Lu4Sc4GaAl7O24 in I41/a
functional: HSE
formation energy per atom: -3.36 eV per atom

TiTa2CO2 in Amm2
functional: r²SCAN
volume: 11.4 Å^3/atom

Sr4Ga6O12(O2) in R3m, (10-11) slab
functional: r²SCAN
remark: may be polar
surface energy σ: 1.05 J/m2

Ra4ThO6 in R-3c
functional: r²SCAN
ρ: 8.65 g/cm^3
energy above the lowest-energy combination of other phases: 51 meV atom⁻¹
cohesive energy: 5.57 eV per atom